Calculated properties

With DFT (PBEsol), we obtain for Ce-substituted Pca2₁ ZrO2, 12.5% of cation sites (σ = 0, Zr28Ce4O64 SQS (one configuration), monodomain, direction 1 = longest axis, direction 3 = +P defined from the fluorite structure) (remark: not checked against measurements) an elastic constant C44 of 76 GPa, an elastic constant C55 of 73 GPa and an elastic constant C66 of 105 GPa.
With HSE06 hybrid DFT, we obtain for the N–vacancy complex (N_C–V_C) in 3C-SiC (lowest-energy structure taken separately for each charge) (remark: not checked against measurements) a transition level above valence band (+1/0) of 1.96 eV, a pressure coefficient of the transition level's height above the valence band (+1/0) of 15 meV/GPa and a pressure coefficient of the transition level's depth below the conduction band (+1/0) of -17 meV/GPa.